Calculated properties

At the r²SCAN level, a Zn atom (bonded to 4 O; 3.82 Å from the defect) at an O vacancy holding one H (charge +1; as H on metal; the missing O was bonded to 1 In and 2 Zn; nearest metals Zn at 1.9 Å, In at 1.9 Å, Zn at 2.4 Å, In at 3.4 Å and In at 3.5 Å) in a-InZnO (In:Zn = 2:1) (remark: not checked against measurements; a learned potential made the glass; without the cell's charged background, about 0.2 eV higher per unit of positive charge; with the core hole its sign may differ) shows an initial-state Zn 1s core-level binding energy shift relative to the Zn average in the defect-free film of 0.48 eV and a ΔEB(Zn 1s, initial state) with respect to the same site in the defect-free cell of -0.06 eV.
At the r²SCAN level, a Zn atom (bonded to 4 O; 2.33 Å from the defect) at interstitial H (charge -1; as a hydroxyl; nearest metals Zn at 2.2 Å, Zn at 2.3 Å, Zn at 2.3 Å, Zn at 2.4 Å and Zn at 2.5 Å) in a-GaZnO (Ga:Zn = 1:5) (remark: not checked against measurements; a learned potential made the glass; it may ionize in a larger cell; metals trap two of the electrons, and in HSE06 such forms are almost never as stable as charge +1; without the cell's charged background, about 0.2 eV higher per unit of positive charge; with the core hole its sign may differ) shows an initial-state Zn 1s core-level binding energy shift relative to the Zn average in the defect-free film of -0.08 eV and a ΔEB(Zn 1s, initial state) with respect to the same site in the defect-free cell of 0.38 eV.
At the r²SCAN level, a Zn atom (bonded to 4 O; to 5 O without the defect; 2.47 Å from the defect) at an O vacancy (charge +2; the missing O was bonded to 2 In and 2 Zn; nearest metals In at 2.4 Å, In at 2.5 Å, Zn at 2.5 Å, Zn at 2.9 Å and Zn at 2.9 Å) in a-InZnO (In:Zn = 1:3) (remark: not checked against measurements; a learned potential made the glass; without the cell's charged background, about 0.2 eV higher per unit of positive charge; with the core hole its sign may differ) shows an initial-state Zn 1s core-level binding energy shift relative to the Zn average in the defect-free film of 0.21 eV and a ΔEB(Zn 1s, initial state) with respect to the same site in the defect-free cell of 0.22 eV.
According to r²SCAN, a Zn atom (bonded to 4 O; 3.64 Å from the defect) at an O vacancy (charge 0; the missing O was bonded to 1 In and 3 Zn; nearest metals Zn at 1.5 Å, Zn at 2.0 Å, Zn at 2.4 Å, In at 2.5 Å and Zn at 3.1 Å) in a-InZnO (In:Zn = 1:5) (remark: not checked against measurements; a learned potential made the glass; with the core hole its sign may differ) has an initial-state Zn 1s core-level binding energy shift relative to the Zn average in the defect-free film of -0.33 eV and a ΔEB(Zn 1s, initial state) with respect to the same site in the defect-free cell of -0.10 eV.
According to r²SCAN, a Zn atom (bonded to 4 O; 3.07 Å from the defect) at an O vacancy (charge +2; the missing O was bonded to 1 Ga and 2 Zn; nearest metals Zn at 1.7 Å, Ga at 2.6 Å, Zn at 3.1 Å, Zn at 3.2 Å and Ga at 3.3 Å) in a-GaZnO (Ga:Zn = 1:2) (remark: not checked against measurements; a learned potential made the glass; without the cell's charged background, about 0.2 eV higher per unit of positive charge; with the core hole its sign may differ) has an initial-state Zn 1s core-level binding energy shift relative to the Zn average in the defect-free film of -0.08 eV and a ΔEB(Zn 1s, initial state) with respect to the same site in the defect-free cell of 0.04 eV.
At the r²SCAN level, a Zn atom (bonded to 4 O; 3.67 Å from the defect) at interstitial H (charge -1; as H on metal; nearest metals Zn at 1.7 Å, Ga at 2.0 Å, Zn at 2.0 Å, Ga at 3.1 Å and Zn at 3.2 Å) in amorphous In-Ga-Zn oxide (In:Ga:Zn = 2:1:2) (remark: not checked against measurements; a learned potential made the glass; usually not the lowest form at this charge; without the cell's charged background, about 0.2 eV higher per unit of positive charge; with the core hole its sign may differ) shows an initial-state Zn 1s core-level binding energy shift relative to the Zn average in the defect-free film of 0.23 eV and a ΔEB(Zn 1s, initial state) with respect to the same site in the defect-free cell of 0.07 eV.
According to r²SCAN, a Zn atom (bonded to 5 O; 3.71 Å from the defect) at interstitial H (charge +1; as a hydroxyl; nearest metals Zn at 2.3 Å, Zn at 2.5 Å, In at 2.7 Å, In at 2.7 Å and In at 2.7 Å) in a-InZnO (In:Zn = 1:2) (remark: not checked against measurements; a learned potential made the glass; without the cell's charged background, about 0.2 eV higher per unit of positive charge; with the core hole its sign may differ) has an initial-state Zn 1s core-level binding energy shift relative to the Zn average in the defect-free film of 0.25 eV and a ΔEB(Zn 1s, initial state) with respect to the same site in the defect-free cell of 0.05 eV.
At the r²SCAN level, a Zn atom (with a share of the trapped electrons; neighbours O at 1.96, 2.04 and 2.07 Å; nearest metal Zn at 2.36 Å; 3.18 Å from the defect) at interstitial H (charge -1; as a hydroxyl; nearest metals Zn at 2.3 Å, In at 2.5 Å, Ga at 2.8 Å, In at 3.0 Å and Zn at 3.2 Å) in amorphous multicomponent oxide with In, Ga and Zn cations in a mole ratio of 5:1:6 (remark: not checked against measurements; a learned potential made the glass; it may ionize in a larger cell; metals trap two of the electrons, and in HSE06 such forms are almost never as stable as charge +1; includes a lasting rearrangement of the glass; without the cell's charged background, about 0.2 eV higher per unit of positive charge; with the core hole its sign may differ) shows an initial-state Zn 1s core-level binding energy shift relative to the Zn average in the defect-free film of 0.63 eV and a ΔEB(Zn 1s, initial state) with respect to the same site in the defect-free cell of 0.57 eV.